Computed values

Within DFT (LDA), CuAuB2S4 (P1) (remark: doubtful: it includes the strain energy of another functional's geometry) is found to have a mixing energy relative to CuBS₂ and AuBS₂ in the P21 structure of 10.13 meV/atom.